Calculated properties

Formula; Space group; System; Method; Remark; Result
wurtzite ZnO; -; Cu-F pair (Cu_Zn–F_O), charge +1, spin 1/2, about Cs symmetry, nucleus: Zn with 4 O at 1.96 to 2.00 Å, 3.1 Å from the atom with the most spin, mean of 2 alike; PBEsol on HSE06 geometries; -; "quadrupole coupling eQVzz/h of ⁶⁷Zn 4.59 MHz; net spin on the atom (in its Voronoi cell) 0.004 electrons"
InGaZnO₄; P2/m; Hf-vacancy pair (Hf_In–V_Ga), Ga and Zn ordered in rows, charge -1, spin 1/2, on the In site with 6 O at a mean 2.19 Å, about C1 symmetry, nucleus: Zn with 4 O at 1.95 to 2.00 Å, 1.96 Å from the atom with the most spin, the lower in isotropic coupling's size of 2 such; DD-PBE0 on HSE06 geometries; -; "quadrupole coupling eQVzz/h of ⁶⁷Zn 11.4 MHz; net spin on the atom (in its Voronoi cell) 0.007 electrons"
bixbyite In2O3; Ia-3; Zn on In's site next to interstitial H, charge +1, spin 1/2, on the In site with 6 O at a mean 2.19 Å, about C1 symmetry, nucleus: Zn with 4 O at 1.97 to 2.12 Å, part of the defect, 2.61 Å from the atom with the most spin; r2SCAN on HSE06 geometries; -; "quadrupole coupling eQVzz/h of ⁶⁷Zn -9.77 MHz; net spin on the atom (in its Voronoi cell) 0.012 electrons"
diamond cubic Si; Fd3̄m; Zn substitutional (Zn_Si), charge 0, spin 1, about C3v symmetry, nucleus: Zn with 4 Si at 2.34 to 2.45 Å, part of the defect and with the most spin; r2SCAN on HSE06 geometries; "the ground state is unsure; sensitive to the k-mesh; rough, as it's sensitive to the k-mesh"; quadrupole coupling eQVzz/h of ⁶⁷Zn -27.4 MHz